Simulation summary

Within DFT-r2SCAN, FeNiS$_4$ in P2$_1$/c is found to have a Neel temperature of 280 K, a mean field temperature of 337 K, a Curie Weiss temperature of 37 K, a magnon bandwidth of 117 meV and a fastest magnon speed of 39 km/s. Fe$_2$Ca$_2$O$_5$ in Fmmm was studied in DFT-r2SCAN, where its Neel temperature equals 600 K, its mean field temperature equals 895 K, its Curie Weiss temperature equals -790 K, its magnon bandwidth equals 121 meV, its fastest magnon speed equals 32 km/s and its slowest magnon speed equals 23 km/s. When Fe2Ca2O5 (Pnma) is measured, the Curie-Weiss temperature is -615 K. When Fe2Ca2O5 (brownmillerite, Pnma) is measured, the Néel temperature is 725 K (powder). Within DFT-r2SCAN, Ti$_2$ScSb in Cmcm (remark: The state that began with all its spins parallel has lost its moments, and lies 4.0 meV per spin above this order in r2SCAN, which is far less than parallel spins do in the model. So its spins don't follow the model, and none of these values can be relied on) is found to have a Neel temperature of 92 K and a mean field temperature of 294 K. Within DFT-r2SCAN, MnTlSbTe$_3$ in P2$_1$/m is found to have a Neel temperature of 30 K, a mean field temperature of 481 K, a magnon bandwidth of 37 meV and a fastest magnon speed of 8.9 km/s.